DFT results

We ran hybrid DFT (HSE06) on C on Si's site next to a vacancy of N in beta-Si3N4 in P63/m (charge -2, spin 1/2, on the N site with 3 Si at a mean 1.74 Å, about C1 symmetry, nucleus: N with 2 Si at 1.62 Å, 2.71 Å from the atom with the most spin) and found that its nitrogen-14 hyperfine interaction tensor eigenvalue closest to zero is 7.68 MHz, its ¹⁴N A-tensor eigenvalue of intermediate magnitude is 7.72 MHz, its largest-magnitude principal component of the nitrogen-14 hyperfine interaction is 10.6 MHz and its core contribution to A_iso(¹⁴N) is -0.58 MHz.